Simulation summary

Task: estimate the a dielectric-dependent hybrid+SOC result for a β-(Al0.75Ga0.25)2O3/β-(Al0.25Ga0.75)2O3 heterostructure, strained to β-(Al0.75Ga0.25)2O3 (010).
Answer: Ec(β-(Al0.25Ga0.75)2O3) - Ec(β-(Al0.75Ga0.25)2O3) -1.085 eV, calculated bandgap of β-(Al0.75Ga0.25)2O3 7.064 eV and calculated bandgap of β-(Al0.25Ga0.75)2O3 5.739 eV

Task: estimate the a dielectric-dependent hybrid+SOC result for a KTa₀.₂₅Nb₀.₇₅O₃/Ca₀.₅Pb₀.₅Zr₀.₅Sn₀.₅O₃ heterostructure, strained to Ca₀.₅Pb₀.₅Zr₀.₅Sn₀.₅O₃ (001) (remark: this method failed a lab check: barrier for electrons).
Answer: Ec(Ca₀.₅Pb₀.₅Zr₀.₅Sn₀.₅O₃) - Ec(KTa₀.₂₅Nb₀.₇₅O₃) 2.134 eV

Task: estimate the a dielectric-dependent hybrid+SOC result for a LaGa₀.₅Y₀.₅O₃/LaAl₀.₂₅Sc₀.₇₅O₃ heterostructure, strained to LaGa₀.₅Y₀.₅O₃ (001) (remark: this method failed a lab check: barrier for electrons).
Answer: Ec(LaAl₀.₂₅Sc₀.₇₅O₃) - Ec(LaGa₀.₅Y₀.₅O₃) -0.391 eV

Task: estimate the HSE06+SOC result for an AlGaN (Al content 81.25%)/AlN heterostructure, strained to Al₀.₅Ga₀.₅N (0001).
Answer: Ec(AlN) - Ec(Al₀.₈₁₂₅Ga₀.₁₈₇₅N) 0.368 eV, calculated bandgap of Al₀.₈₁₂₅Ga₀.₁₈₇₅N 4.926 eV and calculated bandgap of AlN 5.356 eV

Q: What does HSE06+SOC give for a GaAsP (P content 93.75%)/In₀.₃₁₂₅Al₀.₅₆₂₅Ga₀.₁₂₅P heterostructure, strained to AlP (001)?
A: The Ec(In₀.₃₁₂₅Al₀.₅₆₂₅Ga₀.₁₂₅P) - Ec(GaAs₀.₀₆₂₅P₀.₉₃₇₅) is -0.339 eV, the Ev(GaAs₀.₀₆₂₅P₀.₉₃₇₅) - Ev(In₀.₃₁₂₅Al₀.₅₆₂₅Ga₀.₁₂₅P) is 0.230 eV, the calculated bandgap of GaAs₀.₀₆₂₅P₀.₉₃₇₅ is 2.148 eV and the calculated bandgap of In₀.₃₁₂₅Al₀.₅₆₂₅Ga₀.₁₂₅P is 2.039 eV.

Task: estimate the HSE06+SOC result for a ZnSTe (Te content 62.5%)/InP heterostructure, strained to InP (110) (remark: this method failed a lab check: barrier for electrons).
Answer: Ec(InP) - Ec(ZnS₀.₃₇₅Te₀.₆₂₅) -0.524 eV

Q: What does a dielectric-dependent hybrid+SOC give for AgNbO3/KNbO3 on AgNbO3(001) (remark: this method failed a lab check: barrier for electrons)?
A: The Ec(KNbO₃) - Ec(AgNbO₃) is -0.065 eV.

Task: estimate the a dielectric-dependent hybrid+SOC result for a PbZr₀.₂₅Ti₀.₇₅O₃/NaTaO₃ heterostructure, strained to PbZr₀.₂₅Ti₀.₇₅O₃ (001) (remark: this method failed a lab check: barrier for electrons).
Answer: Ec(NaTaO₃) - Ec(PbZr₀.₂₅Ti₀.₇₅O₃) 0.502 eV

Task: estimate the HSE06+SOC result for an AlAs/In₀.₂₅Al₀.₅Ga₀.₂₅As₀.₈₇₅P₀.₁₂₅ heterostructure, strained to AlAs (001).
Answer: Ec(In₀.₂₅Al₀.₅Ga₀.₂₅As₀.₈₇₅P₀.₁₂₅) - Ec(AlAs) 0.162 eV, Ev(AlAs) - Ev(In₀.₂₅Al₀.₅Ga₀.₂₅As₀.₈₇₅P₀.₁₂₅) -0.328 eV, calculated bandgap of AlAs 1.992 eV and calculated bandgap of In₀.₂₅Al₀.₅Ga₀.₂₅As₀.₈₇₅P₀.₁₂₅ 1.826 eV

Task: estimate the HSE06+SOC result for an AlAsP (P content 18.75%)/AlAsP (P content 43.75%) heterostructure, strained to AlAs₀.₈₁₂₅P₀.₁₈₇₅ (110).
Answer: Ec(AlAs₀.₅₆₂₅P₀.₄₃₇₅) - Ec(AlAs₀.₈₁₂₅P₀.₁₈₇₅) -0.072 eV, Ev(AlAs₀.₈₁₂₅P₀.₁₈₇₅) - Ev(AlAs₀.₅₆₂₅P₀.₄₃₇₅) 0.086 eV, calculated bandgap of AlAs₀.₈₁₂₅P₀.₁₈₇₅ 1.995 eV and calculated bandgap of AlAs₀.₅₆₂₅P₀.₄₃₇₅ 2.009 eV

Q: What does HSE06+SOC give for a SiGe (Ge content 62.5%)/SiGe (Ge content 46.875%) heterostructure, strained to Si (001)?
A: The Ec(Si₀.₅₃₁₂₅Ge₀.₄₆₈₇₅) - Ec(Si₀.₃₇₅Ge₀.₆₂₅) is -0.062 eV, the Ev(Si₀.₃₇₅Ge₀.₆₂₅) - Ev(Si₀.₅₃₁₂₅Ge₀.₄₆₈₇₅) is 0.169 eV, the calculated bandgap of Si₀.₃₇₅Ge₀.₆₂₅ is 0.693 eV and the calculated bandgap of Si₀.₅₃₁₂₅Ge₀.₄₆₈₇₅ is 0.799 eV.

Task: estimate the HSE06+SOC result for an InAlAs (In content 37.5%)/In₀.₀₆₂₅Ga₀.₉₃₇₅As₀.₃₇₅Sb₀.₆₂₅ heterostructure, strained to InP (001).
Answer: Ec(In₀.₀₆₂₅Ga₀.₉₃₇₅As₀.₃₇₅Sb₀.₆₂₅) - Ec(In₀.₃₇₅Al₀.₆₂₅As) -0.147 eV, Ev(In₀.₃₇₅Al₀.₆₂₅As) - Ev(In₀.₀₆₂₅Ga₀.₉₃₇₅As₀.₃₇₅Sb₀.₆₂₅) -0.855 eV, calculated bandgap of In₀.₃₇₅Al₀.₆₂₅As 1.611 eV and calculated bandgap of In₀.₀₆₂₅Ga₀.₉₃₇₅As₀.₃₇₅Sb₀.₆₂₅ 0.609 eV